Computed values

According to transition-state theory on HSE06-D3(BJ)//r²SCAN+rVV10, the reaction O-H* + HfCp2Me2 → O-Hf(C5H5)Me2* + CpH (HfCp2Me2 = bis(cyclopentadienyl)dimethylhafnium) on a-SiO₂ (4.1 OH/nm²) (1.45 nm² surface unit cell, gas-phase pressure of 10 Pa) (remark: r2SCAN+rVV10 missed its lab check on sticking probabilities; one patch of a glass that a learned potential made; the saddle may be that of another motion; the slab has a lower form; with estimated vibrations) has a log10 of the forward rate constant from the adsorbed state (s⁻¹) at 250 °C of -3.1.
According to transition-state theory on rev-vdW-DF2//r²SCAN+rVV10, the reaction [C5HF6O2]* + Ru(tmm)(CO)3 → [C5HF6O2]Ru(tmm)(CO)2* + CO (Ru(tmm)(CO)3 = tricarbonyl(trimethylenemethane)ruthenium) at a full inhibitor layer of hexafluoroacetylacetone (enol) (bound by Hhfac + NH2* → C5HO2F6* + NH3; 1.7 per nm²), less one molecule per cell, on amorphous Si₃N₄, surface groups: 4.3 NH₂/nm² + 4.3 NH/nm² (1.16 nm² surface unit cell, gas-phase pressure of 10 Pa) (remark: not checked against measurements; its edge-sharing tetrahedra may be unusually reactive; one patch of a glass that a learned potential made; the slab has a lower form; with estimated vibrations) has a log10 of the forward rate constant from the adsorbed state (s⁻¹) at 250 °C of -5.6.
At the transition-state theory on rev-vdW-DF2//r²SCAN+rVV10 level, the reaction [C6H17N2Si]* + Ru(C6H6)(chd) → [C6H17N2Si]Ru(C6H6)* + chd (Ru(C6H6)(chd) = (benzene)(1,3-cyclohexadiene)ruthenium) at a full inhibitor layer of bis(dimethylamino)dimethylsilane (bound by SiMe2(NMe2)2 → SiC6H17N2* + ½ H2; 1.9 per nm²) on clean (0001) surface of ruthenium (1.57 nm² surface unit cell, gas-phase pressure of 10 Pa) (remark: not checked against measurements; from a constrained structure, not a true saddle; the true top may be higher; with estimated vibrations) shows a log10 of the forward rate constant from the adsorbed state (s⁻¹) at 250 °C of -14.2.
According to transition-state theory on rev-vdW-DF2//r²SCAN+rVV10, the reaction Hf(NEtMe)4 → HfC12H32N4(H)* (in which the surface's O-H bond parts, with what it took from the surface in brackets; Hf(NEtMe)4 = tetrakis(ethylmethylamido)hafnium) at a full inhibitor layer of butanethiol (bound by BuSH + OH* → C4H9S* + H2O; 3.3 per nm²), less one molecule per cell, on amorphous HfO2 with 6.7 OH per nm² (1.19 nm² cell, gas at 10 Pa) (remark: not checked against measurements; from a constrained structure, not a true saddle; one patch of a glass that a learned potential made; with estimated vibrations) has a log10 of the forward rate constant from the adsorbed state (s⁻¹) at 250 °C of 7.6.
According to transition-state theory on optB88-vdW//r²SCAN+rVV10, the reaction [C7H5O]* + Mo(CO)6 → [C7H5O]Mo(CO)5* + CO at a full inhibitor layer of benzaldehyde (bound by benzaldehyde → C7H5O* + ½ H2; 2.0 per nm²) on bare W(110) (1.48 nm² cell, gas at 10 Pa) (remark: not checked against measurements; with estimated vibrations) has a log10 of the forward rate constant from the adsorbed state (s⁻¹) at 250 °C of 0.1.
According to transition-state theory on HSE06-D3(BJ)//r²SCAN+rVV10, the reaction MoOCl4 → MoOCl3* + Cl* on amorphous Al2O3 with 7.2 OH per nm² (1.11 nm² cell, gas at 10 Pa) (remark: r2SCAN+rVV10 missed its lab check on sticking probabilities; includes a surface proton's move; one patch of a glass that a learned potential made; the saddle may be that of another motion; the slab has a lower form; with estimated vibrations) has a log10 of the forward rate constant from the adsorbed state (s⁻¹) at 250 °C of 0.7.